compound & space group & case & theory & remark & configurational energy (Cmc21 ordering taken as zero) [meV per atom] \\
\hline
AlTaO$_{4}$ & P1, triclinic & Cm chemical order, 62% hetero-pairs & HSE03 & doubtful: it includes the strain energy of another functional's geometry & -83.42 \\